First-principles data

tetragonal Ta3Pt4 (I4/mmm) by r2SCAN-L → formation energy -0.7 eV/atom
TiWCN (Amm2) by SevenNet-0 (machine-learned potential) → shear modulus (Hill average) 104.6 GPa, Young's modulus (Hill average) 276.9 GPa, Poisson's ratio (Hill average) 0.323, longitudinal speed of sound in a polycrystal 6.241 km/s, transverse speed of sound in a polycrystal 3.191 km/s, elastic Debye temperature 487.4 K
BaSr2MgSi2O8 (P-3m1) by DFT (r2SCAN) → volume 13 Å³/atom
Ni3In2Bi (P6/mmm) by DFT (r2SCAN) → calculated band gap 0.0 eV
tetragonal CoLi7 (I4/mmm) by MACE-MPA-0 (machine-learned potential) → lowest optical phonon at the zone centre (negative if imaginary) 138.5 cm⁻¹
hexagonal ScInSe2 (P63/mmc), -1% biaxial strain in the (0001) plane by PET-OMat-S (machine-learned potential) → lowest optical phonon at the zone centre (negative if imaginary) 35.74 cm⁻¹
trigonal TaMoSi2C4 (P3m1), at 4 GPa by PBEsol+DMFT → calculated band gap 0.0 eV
orthorhombic TiTaN2 (Pmmn), on the lattice of TiMoN2 by DFT (r2SCAN) → density of states within about 0.2 eV of the Fermi level 0.351 states/eV per atom